DFT results

Compound; Space group; System; Method; Distance from the Zn atom to its nearest neighbour, As (charge +2) [Å]; Distance from the Zn atom to its nearest neighbour, Al (charge 0) [Å]
ordered In0.25Al0.75As; P-43m, cubic; interstitial Zn (Zn_i), an ordered alloy; HSE; 2.46; 2.58